[r2SCAN+rVV10] single H atom on free-standing monolayer 1H-MoS2 with two S vacancies, one per face, as close together as possible, where it lands: distance from the sheet's mid-plane = 0.94 Å, Bader charge of H = -0.46 e, magnetic moment in the PAW sphere of H = 0.00 μB, shortest distance from the guest H to the sheet's Mo = 1.94 Å, largest displacement of an atom of the sheet = 0.11 Å, net spin moment = 1 μB